orthorhombic ordered MgTe0.5S0.5 (space group Pna21, orthorhombic), (100) surface plane; r²SCAN+rVV10; surface energy 0.55 J/m²
rhombohedral Ba1 Sn1 Te2 (space group R-3m, rhombohedral), (10-17) surface plane; r2SCAN; surface energy 0.22 J/m²
In5AsP4 (space group Cmc21), (110) surface; r²SCAN+rVV10; surface energy 0.74 J/m²
Ta2In2CS2 (space group R-3m), (0001) surface; r²SCAN+rVV10; surface energy 0.33 J/m²
tetragonal Ba4 Nb4 O24 Pb2 Sn1 Ti4 (space group P-42m, tetragonal), (102) surface plane; r2SCAN (remark: perhaps lowered by a distortion); surface energy 1.07 J/m²
ScHfZrN3 (space group P3m1), (10-12) surface; r2SCAN; surface energy 1.60 J/m²
monoclinic Ag1 Li1 Se2 (space group P21/c, monoclinic), (120) surface plane; r²SCAN+rVV10; surface energy 0.44 J/m²
monoclinic N2 Ti5 (space group C2/c, monoclinic), (112) surface plane; r2SCAN; surface energy 2.27 J/m²
orthorhombic Be2 Ga2 O5 (space group Ima2, orthorhombic), (301) surface plane; PBEsol; surface energy 1.00 J/m²
orthorhombic ordered Mg0.5Zn0.5O (space group Pna21, orthorhombic), (210) surface plane; r2SCAN; surface energy 1.34 J/m²
rhombohedral C1 Ga1 Ge1 N1 (space group R3m, rhombohedral), (11-20) surface plane; r2SCAN; surface energy 2.35 J/m²
tetragonal Pd3 S2 Se1 (space group P42/mmc, tetragonal), (116) surface plane; r²SCAN+rVV10; surface energy 0.96 J/m²
orthorhombic Ag1 Cd1 Rb1 Te2 (space group Pnma, orthorhombic), (210) surface plane; r²SCAN+rVV10; surface energy 0.41 J/m²
orthorhombic Mg2 O3 Sr1 (space group Immm, orthorhombic), (011) surface plane; r2SCAN; surface energy 1.24 J/m²
orthorhombic Al5 Co1 O18 Te3 (space group Cmm2, orthorhombic), (131) surface plane, non-spin-polarized; r2SCAN; surface energy 1.58 J/m²
monoclinic Be1 O8 Si2 Zn3 (space group C2, monoclinic), (011) surface plane; r2SCAN; surface energy 0.89 J/m²
tetragonal Al2 As1 Ga2 Sb3 (space group P-4m2, tetragonal), (114) surface plane; r2SCAN; surface energy 0.62 J/m²
AgSi2SbAs2 (space group Cmc21), (100) surface; r²SCAN+rVV10; surface energy 0.49 J/m²
orthorhombic Cd1 Pt1 Sc1 (space group Cmcm, orthorhombic), (010) surface plane; r2SCAN; surface energy 1.21 J/m²
hexagonal In1 P1 Sc2 (space group P63/mmc, hexagonal), (20-21) surface plane; r2SCAN; surface energy 0.97 J/m²
orthorhombic ordered RbBr0.5Cl2.5 (space group Pmc21, orthorhombic), (010) surface plane; r²SCAN+rVV10; surface energy 0.20 J/m²
orthorhombic Al1 Mg1 P3 Si1 (space group C222, orthorhombic), (310) surface plane; r2SCAN (remark: may be polar); surface energy 0.95 J/m²
triclinic B1 C2 F13 O1 S1 (space group P1, triclinic), (100) surface plane; r²SCAN+D4; surface energy 0.07 J/m²
willemite-II Si3N4, (211) surface plane; r2SCAN (remark: may be polar); surface energy 3.11 J/m² [lab value: Si3N4 (phase not stated): mean surface energy 1.8 J/m² (powder, clean, not oxidised)]
ThTeS (space group R3m), (10-17) surface; r²SCAN+rVV10 (remark: may be polar); surface energy 0.62 J/m²
tetragonal La1 Lu3 Pd2 (space group P4/mmm, tetragonal), (110) surface plane; r2SCAN; surface energy 1.03 J/m²
rhombohedral Ag3 In4 Na1 S8 (space group R-3m, rhombohedral), (02-21) surface plane; r2SCAN (remark: perhaps lowered by a distortion); surface energy 0.48 J/m²
orthorhombic O2 Ti1 (space group Pbcn, orthorhombic), (112) surface plane; r2SCAN; surface energy 1.05 J/m² [lab value: O2 Ti1 (rutile, P42/mnm): mean surface energy 2.2 J/m² (surface enthalpy)]
orthorhombic Ba2SiO4 (space group Pnma, orthorhombic), (001) surface plane; r2SCAN; surface energy 0.65 J/m²
Cs8O (space group I4/m), (211) surface; r2SCAN (remark: perhaps lowered by a distortion); surface energy 0.03 J/m²
orthorhombic Ag1 Nb1 O3 (space group Pmc21, orthorhombic), (110) surface plane; r2SCAN; surface energy 0.90 J/m²
orthorhombic Cs1 K2 P4 Pd2 Rb1 (space group Amm2, orthorhombic), (011) surface plane; r²SCAN+rVV10 (remark: may be polar); surface energy 0.49 J/m²